DFT results

reaction Ti(CH3CH(CH3)O)* + H* → Ti* + CH3CH(CH3)OH* on N/Ti-terminated TiN(100) by rev-vdW-DF2 (remark: the saddle is only one stage's, and another may be higher; DFT didn't follow the whole path) → TS Ti···O distance (bond cleavage) 2.65 Å, r(O···H) of the newly forming bond in the transition structure 0.99 Å, ν‡ (magnitude of the imaginary frequency, fixed slab) 26 cm^-1, net charge on the adsorbate at the saddle point (Bader partitioning) 0.71 e, zero-point energy contribution to the forward activation barrier 0.15 eV